Calculated properties

PBEsol predicts that MgSc3Ir2 (P4/mmm, no. 123) (remark: without LO-TO splitting) has a top zone-centre optical mode of 317 1/cm. DD-RSH-CAM predicts that a neutral S vacancy (VS) (next to 4 Cd) in ordered Mg0.25Cd0.75S0.5Se0.5 (Amm2, no. 38) (32-atom cell) has a computed largest eigenvalue gap in the neighborhood of the Fermi level of 2.696 eV and a computed energy separation between the highest filled and lowest empty states of 2.696 eV. LDA gives S on the Te site (STe) in stannite Cu2CdSnTe4 (25% S) a computed largest eigenvalue gap in the neighborhood of the Fermi level of 0.236 eV and a computed energy separation between the highest filled and lowest empty states of 0.000 eV. mBEEF gives Ti2VSe6 (C2/m, no. 12) a magnetization M of 0.16 μ_B/atom.